Ni₂ZnGe₂ in P-3m1
functional: r²SCAN
absorption of a small sphere in water (400 to 700 nm): 16 μm²/μm³
absorption of a small sphere in water (700 to 1350 nm): 5.2 μm²/μm³

Sr₂Au₄Zn₃Sn in P-4m2
functional: r²SCAN
absorption of a small sphere in water (400 to 700 nm): 21 μm²/μm³
absorption of a small sphere in water (700 to 1350 nm): 3.8 μm²/μm³

SrIr₂GaGe in P4/nmm
functional: r²SCAN
absorption of a small sphere in water (400 to 700 nm): 17 μm²/μm³
absorption of a small sphere in water (700 to 1350 nm): 5.5 μm²/μm³

Pd₂AgAl in P4/mmm
functional: r²SCAN
absorption of a small sphere in water (400 to 700 nm): 27 μm²/μm³
absorption of a small sphere in water (700 to 1350 nm): 4.2 μm²/μm³

Ti₂Rh₃Pd₃ in Pmmm
functional: r²SCAN
absorption of a small sphere in water (400 to 700 nm): 7.4 μm²/μm³
absorption of a small sphere in water (700 to 1350 nm): 2.6 μm²/μm³

Sc₆Al₂N in Fm-3m
functional: r²SCAN
absorption of a small sphere in water (400 to 700 nm): 21 μm²/μm³
absorption of a small sphere in water (700 to 1350 nm): 4.9 μm²/μm³

Ti₃SnO in Pm-3m
functional: r²SCAN
absorption of a small sphere in water (400 to 700 nm): 18 μm²/μm³
absorption of a small sphere in water (700 to 1350 nm): 3.7 μm²/μm³

YPd7Ga2 in I4/mmm
functional: r²SCAN
absorption of a small sphere in water (400 to 700 nm): 16 μm²/μm³
absorption of a small sphere in water (700 to 1350 nm): 4.2 μm²/μm³

WAs₂ (tungsten diarsenide) in Cmc2₁
functional: r²SCAN
absorption of a small sphere in water (400 to 700 nm): 8.0 μm²/μm³
absorption of a small sphere in water (700 to 1350 nm): 3.2 μm²/μm³

Sc₂WMoC₃ in Cm
functional: r²SCAN
absorption of a small sphere in water (400 to 700 nm): 16 μm²/μm³
absorption of a small sphere in water (700 to 1350 nm): 5.9 μm²/μm³

U₂Ni₂₁B₆ in Fm-3m
functional: r²SCAN
absorption of a small sphere in water (400 to 700 nm): 13 μm²/μm³
absorption of a small sphere in water (700 to 1350 nm): 3.9 μm²/μm³

ScGaGe2 in I4/mmm
functional: r²SCAN
absorption of a small sphere in water (400 to 700 nm): 7.3 μm²/μm³
absorption of a small sphere in water (700 to 1350 nm): 2.7 μm²/μm³